Simulation summary

Al₂B₄P₅N in Cm / PBEsol+D3 / orientationally averaged effective hole mass (harmonic average): 0.392 m_0
GaAl2In2Sb5 in Cm / DFT-r2SCAN / orientationally averaged effective hole mass (harmonic average): 0.113 m_0 / energy of mixing ΔE_mix (reference states: GaAl₄Sb₅ and GaIn₄Sb₅, both in space group Imm2): 3.157 meV atom⁻¹
Cd₂ZnMg₄O₇ in Cm / r²SCAN+rVV10 / orientationally averaged effective hole mass (harmonic average): 1.277 m_0 / energy of mixing ΔE_mix (reference states: Mg₄Zn₃O₇ and Mg₄Cd₃O₇, both in space group C2/m): 19.57 meV atom⁻¹
Rb3NaF4 in Pm-3m / DFT-PBEsol (remark: doubtful) / orientationally averaged effective hole mass (harmonic average): 2.284 m_0
Bi2Sb2SeTe5 in Pm, sheet, 1 layer / PBE+D3(BJ) / orientationally averaged effective hole mass (harmonic average): 0.246 m_0
GeTe (germanium(II) telluride), two-dimensional structure / DFT-r2SCAN / orientationally averaged effective hole mass (harmonic average): 0.108 m_0
Cs4Sn3PbI12 in Pm / DFT-PBE / orientationally averaged effective hole mass (harmonic average): 2.840 m_0 / energy of mixing ΔE_mix (reference states: CsPbI₃ and CsSnI₃, both in space group Pnma): 0.103 meV atom⁻¹
ordered MoS₁.₅Se₀.₅ in P2₁/m / r²SCAN+rVV10 / orientationally averaged effective hole mass (harmonic average): 0.817 m_0
CdPbCs₂Br₅Cl in Pmmm / DFT-r2SCAN / orientationally averaged effective hole mass (harmonic average): 0.214 m_0
CdCaI₄ in P2/m, two-dimensional structure, 2-layer slab / PBE+D3 / orientationally averaged effective hole mass (harmonic average): 0.772 m_0
W2MoS5Te in Cm / PBE+D3(BJ) / orientationally averaged effective hole mass (harmonic average): 0.819 m_0
ordered Sr₀.₅Ca₀.₅Br₁.₅Cl₀.₅ in R3m / DFT-PBE / orientationally averaged effective hole mass (harmonic average): 0.913 m_0